Calculated properties

When the (Fe_Ga + F_O) complex in β-Ga2O3 (space group C2/m, monoclinic) (charge +1, spin 5/2, on the O site with 3 Ga at a mean 1.91 Å and the Ga site with 6 O at a mean 2.00 Å, about C1 symmetry, nucleus: Ga with 4 O at 1.83 to 1.86 Å, 3.35 Å from the atom with the most spin) is calculated with HSE06 (remark: the isotropic part lacks core polarization), the ⁶⁹Ga A-tensor eigenvalue of least magnitude is 5.32 MHz, the ⁶⁹Ga principal hyperfine coupling constant (second largest in magnitude) is 5.87 MHz and the ⁶⁹Ga A-tensor eigenvalue of largest magnitude is 8.22 MHz.